| formula | symmetry | theory | number of 3d electrons per zinc atom in filled states | normalized first moment of the occupied Zn 3d projected density of states about the VBM [eV] | number of 3p electrons per phosphorus atom in filled states | number of 3p electrons per sulfur atom in filled states | normalized first moment of the occupied S 3p projected density of states about the VBM [eV] |
|---|---|---|---|---|---|---|---|
| tetragonal ZnLiPS4 | I-4, #82 | r2SCAN | 10 | -6.09 | 2.8 | 4.8 | -2.27 |